| Formula | Space group | Functional | Remark | Energy of mixing ΔE_mix (reference states: Zn₂CdHgSe₄ and Zn₂CdHgTe₄, both in space group I4̄2m) [meV per atom] |
|---|---|---|---|---|
| Zn2CdHgTe3Se | Cm | PBEsol+D3 | doubtful: it includes the strain energy of another functional's geometry | 8.169 |